Calculated properties

crystal & symmetry & system & functional & remark & result \\
\hline
SnHgTlKTe4 & I222 & - & PBEsol & doubtful & mean electronic relative permittivity 14.78; long-wavelength refractive index (mean over directions) 3.845 \\
intermetallic TiMo2Al8 & Cm & neutral missing Al atom (site 3 of 8), periodic cell with 33 atoms & PBEsol & - & density of states within about 0.4 eV of the Fermi level 0.468 states/eV per atom \\